{"formula": "KTlSe₃", "sg": "Cmc2₁", "xc": "GGA-PBEsol", "formation energy [eV per atom]": -0.5}
{"formula": "B5N3PAs", "sg": "Imm2", "case": "at 8 GPa", "xc": "GGA-PBEsol", "lowest optical phonon at the zone centre (negative if imaginary) [cm⁻¹]": 165.0}
{"formula": "TiFeCo3Au", "sg": "R3m", "xc": "r²SCAN", "remark": "doubtful", "net magnetic moment [μB per atom]": 1.1}
{"formula": "Rb2HfBrI5", "sg": "I4mm", "case": "on the lattice of Cs2HfBrI5", "xc": "HSE06", "theoretical band gap [eV]": 3.1}
{"formula": "Fe₄Pd₆ZnAg", "sg": "I4/mmm", "xc": "r²SCAN", "volume [Å³ per atom]": 14}
{"formula": "Cd₃WN₄", "sg": "I4̄2m", "xc": "r²SCAN", "remark": "without LO-TO splitting", "highest zone-center phonon frequency [cm⁻¹]": 885}
{"formula": "Mg6GeO8", "sg": "Fm-3m", "xc": "r²SCAN", "remark": "doubtful", "hole mass (harmonic mean over directions) [m_e]": 1.218}
{"formula": "Pb₅CdS₅Se", "sg": "P3m1", "case": "+1% [0001] uniaxial strain", "xc": "LDA", "theoretical smallest direct gap [eV]": 0.440}
{"formula": "Ba2CuAgCd2S5", "sg": "Cm", "xc": "r²SCAN", "volume [Å³ per atom]": 24}
{"formula": "ordered Cd₀.₂₅Hg₀.₇₅Te", "sg": "R3m", "case": "at a pressure of 2 GPa", "xc": "r²SCAN", "volume [Å³ per atom]": 34}
{"formula": "Bi₂SiO₅", "sg": "Cmc2₁", "xc": "GGA-PBEsol", "volume [Å³ per atom]": 14}
{"formula": "Be₂ZnSSe₂", "sg": "Cmc2₁", "xc": "mBEEF", "theoretical smallest direct gap [eV]": 4.156}
{"formula": "AuAlS₂", "sg": "P6₃/mmc", "xc": "r²SCAN", "density [g/cm³]": 6.167, "mean distance to the nearest neighbour [Å]": 2.327, "lattice constant a [Å]": 3.541, "lattice constant c [Å]": 14.29, "mean distance from the Au site to its 2 nearest neighbours [Å]": 2.301}
{"formula": "AlTe", "sg": "Fm-3m", "case": "-1.5% uniaxial strain along [001]", "xc": "vdW-DF-C09", "lowest optical phonon at the zone centre (negative if imaginary) [cm⁻¹]": 145.7}
{"formula": "8H-SiC", "case": "+1.5% [11̄00] uniaxial strain", "expt.": "unstrained SiC (8H, P63mc): band gap = 2.86 eV (indirect, exciton gap)", "xc": "HSE06", "theoretical band gap [eV]": 2.6}
{"formula": "Na2SrSbF", "sg": "P4/mmm", "xc": "GGA-PBEsol", "volume [Å³ per atom]": 23}